Calculated properties

formula & space group & method & average volume per atom [Å³ per atom] \\
\hline
tetragonal Sr₂YbAsCl₃ & P4/mmm, tetragonal & r²SCAN+rVV10 & 29.8 \\